[PBEsol] rock-salt VC [Fm-3m], at 10 GPa: a = 4.076 Å, calculated density = 6.173 g/cc, ⟨d_NN⟩ = 2.038 Å, shortest C nearest-neighbour distance = 2.038 Å, longest C–neighbour distance in the first coordination sphere = 2.038 Å, change in cell volume = -2.855 % [observed: VC (Fm-3m) at ambient pressure: a = 4.182 Å (293 K); VC (NaCl type, Fm-3m) at ambient pressure: density = 5.8 g/cm³ (X-ray density)]
[PBE] Ta2Nb3N5 [R-3m], at 10 GPa: a = 3.098 Å, c-axis lattice parameter = 37.86 Å, calculated density = 11.25 g/cc, ⟨d_NN⟩ = 2.179 Å, shortest Nb nearest-neighbour distance = 2.194 Å, longest Nb–neighbour distance in the first coordination sphere = 2.213 Å
[PBEsol] Hf2NbTiO8 [P-42m], +1.5% biaxial strain in the (001) plane: a = 5.109 Å
[PBE] HfZrO4 [Pban], +1% biaxial strain in the (100) plane: a = 5.088 Å, lattice constant b = 5.314 Å, c-axis lattice parameter = 5.159 Å, calculated density = 7.946 g/cc, ⟨d_NN⟩ = 2.073 Å, shortest Zr nearest-neighbour distance = 2.078 Å